| Crystal | Symmetry | Theory | Remark | Result |
|---|---|---|---|---|
| LaY4 | R-3m | WC | - | calculated band gap 0.0 eV |
| In3Al2N2As3 | R3m | r²SCAN | - | density 5.237 g/cm³; mean distance to the nearest neighbour 2.255 Å; lattice constant a 3.872 Å; lattice constant c 47.70 Å; mean distance from the As site to its 4 nearest neighbours 2.480 Å |
| MnPt6In | #123 | WC | - | density of states within about 0.2 eV of the Fermi level 0.799 states/eV per atom; spin polarisation near the Fermi level 14.01 %; largest spin moment on one atom 3.603 μB |
| Zr6FeHg5 | Immm | PET-OMat-S (machine-learned potential) | without LO-TO splitting | highest zone-center phonon frequency 186 cm⁻¹ |